Crystal	Symmetry	Functional	Result	experimental value
CoSb3	Im-3	DFT (r2SCAN)	bulk modulus 92 GPa	bulk modulus 81 GPa (skutterudite)
GaAg₆Mg	P4/mmm	DFT (r2SCAN)	wavelength (dip in reflectance) 410 nm; reflectance (dip in reflectance) 54 %	-
Ce2O(AsO4)2	Cmce	DFT (r2SCAN)	mean Bader charge (Ce) 2.52 e; mean Bader charge (As) 2.87 e; mean Bader charge (O) -1.20 e	-
Zn₃TeO₆ (trizinc tellurate)	P2₁/c	DFT (r2SCAN)	mean Bader charge (Zn) 1.39 e; mean Bader charge (Te) 3.42 e; mean Bader charge (O) -1.26 e	-
In₃ZnRh₃	R3̄m	DFT (r2SCAN)	magnetisation 0.048 T; spin polarisation at Fermi level 22 %	-
Ba4LaTa10O30	Imm2	DFT (r2SCAN)	mean Bader charge (Ba) 1.66 e; mean Bader charge (La) 2.14 e; mean Bader charge (Ta) 3.02 e; mean Bader charge (O) -1.30 e	-
PbFe₃O₁₃P₃	P2₁/m	r²SCAN+U	hole mass (along b) 1.6 m_e; hole mass (along a) 2.4 m_e; hole mass (normal to the ab plane) 29 m_e	-
VTi₃C₄	Cmmm	DFT (r2SCAN)	elastic constant (C44) 200 GPa; elastic constant (C55) 216 GPa; elastic constant (C66) 201 GPa	-
PdCaGe	P6̄2m	DFT (r2SCAN)	field gradient Vzz (Ca) -1.22 ×10²¹ V/m²; field gradient's asymmetry (Ca) 0.64; quadrupole coupling size (Ca) 1.21 MHz; highest NQR line (Ca) 0.248 MHz; field gradient Vzz (Ge) 6.64 ×10²¹ V/m²; field gradient's asymmetry (Ge) 0.48	-
V₂ScBaO₈	P3̄m1	DFT (r2SCAN)	states at the Fermi level per eV per atom of its element (Ba 5d) 0.026; states at the Fermi level per eV per atom of its element (Sc 3d) 0.030; states at the Fermi level per eV per atom of its element (V 3d) 0.023; states at the Fermi level per eV per atom of its element (O 2p) 0.67	-
AgCeBr₆	P1̄	r²SCAN+rVV10	formation energy -1.2 eV/atom	-
Tl₂ZrAs₂O₈	P3̄	hybrid DFT (HSE06)	calculated least direct gap 5.00 eV; calculated band gap with spin-orbit coupling 4.78 eV; calculated least direct gap with spin-orbit coupling 4.85 eV	-
Ir₃RhV₂	Cmmm	DFT (r2SCAN)	absorption of a small sphere in water (400 to 700 nm) 6.4 μm²/μm³; absorption of a small sphere in water (700 to 1350 nm) 2.6 μm²/μm³	-
BaAgAu2Ga2	P-3m1	DFT (r2SCAN)	field gradient Vzz (Ba) -7.82 ×10²¹ V/m²; field gradient's asymmetry (Ba) 0.00; quadrupole coupling size (Ba) 44.6 MHz; highest NQR line (Ba) 22.3 MHz; field gradient Vzz (Ag) 4.72 ×10²¹ V/m²; field gradient's asymmetry (Ag) 0.00	-
Ta₃NpCs₂O₁₂	R3̄m	hybrid DFT (HSE06)	calculated band gap 2.5 eV	-
La3Y2In3	Immm	DFT (r2SCAN)	field gradient Vzz (Y) 5.15 ×10²¹ V/m²; field gradient's asymmetry (Y) 0.48	-